Simulation summary

At the rVV10 level, monoclinic PdSe$_{2}$O$_{5}$ in #15 shows a ΔE$_{f}$ of -0.74 eV/atom.

According to MACE-MPA-0 (machine-learned potential), tetragonal NbSiAs in #129 has a ΔE$_{f}$ of -0.61 eV/atom.

At the DFT (PBE) level, KNaMn2Fe2As4 in Cmm2 (remark: doubtful: it includes the strain energy of another functional's geometry) shows a ΔE$_{f}$ of -0.21 eV/atom.

According to MACE-MPA-0 (machine-learned potential), LaYTa2O8 in C2 has a ΔE$_{f}$ of -3.42 eV/atom.

According to SevenNet-0 (machine-learned potential), 1T-NbSe$_{2}$ (remark: doubtful: it includes the strain energy of another functional's geometry) has a ΔE$_{f}$ of -0.79 eV/atom.

At the PET-MAD-S 1.6 (machine-learned potential) level, monoclinic W$_{2}$MoSiGe$_{5}$ in #5 shows a ΔE$_{f}$ of 0.03 eV/atom.

At the PBE+D3 level, a nanosheet of monoclinic CaCdCl$_{4}$ in #12 (layer number N = 1) shows a ΔE$_{f}$ of -1.88 eV/atom.

At the PBE+D4 level, BaSr2Cl6 in P-6 shows a ΔE$_{f}$ of -2.72 eV/atom.